- Ga₂TeS [P6₃mc], two-dimensional structure, 2 layers thick: rSCAN calculated energy gap 0.81 eV
- MoSi2-type AlAu₂(101) surface, 6.2 Å thick film: HISS calculated energy gap 0.00 eV [experiment: bulk AlAu2 (phase not stated): band gap 0 eV (metallic, no gap)]
- Pd2Te [I4/mmm], (001) surface, 12.3 Å film: r2SCAN+rVV10 calculated energy gap 0.00 eV
- CrTa₅ [Cmmm]: HISS+SOC calculated energy gap 0.00 eV
- ZrScN₂(11-20) surface [R-3m], 8.0 Å thick film: WC calculated energy gap 0.00 eV
- W₇V₂ [P-3m1]: HSEsol calculated energy gap 0.00 eV
- Rb2CaBr4 [C2/m], (110) surface, 8.2 Å film: DFT-r2SCAN calculated energy gap 4.84 eV
- Sn₂Sc₆N(111) surface [Fm-3m], 5.1 Å thick film: HSE12 calculated energy gap 0.00 eV
- Ga₃Pd, (100) surface slab, around 8 angstroms thick, outermost gallium swapped out for silicon: DFT-HSE06 calculated energy gap 0.00 eV
- MoVF₆(10-10) surface [R-3], 4.5 Å thick film: r2SCAN+rVV10 calculated energy gap 0.41 eV
- Ir₃Ru₂NiBa₃Sb₂As₄ [P1]: r2SCAN+rVV10 calculated energy gap 0.00 eV
- MgSnPAs [Cc], (010) surface, 12.7 Å film: optPBE-vdW calculated energy gap 1.07 eV
- ZnAg₃Y₄ [P4/mmm]: DFT-HSE06 calculated energy gap 0.00 eV
- Y5PdTe4 [I4/m], (100) surface, 9.5 Å film: DFT-HSE06 calculated energy gap 0.00 eV
- AlAg₂F₅, (010) surface slab, roughly 14 angstroms thick, using the ordered phase's crystallographic axes, outermost fluorine atoms replaced by chlorine: HSEsol calculated energy gap 2.60 eV
- SrOs2O6 [P-31m]: HSEsol calculated energy gap 0.19 eV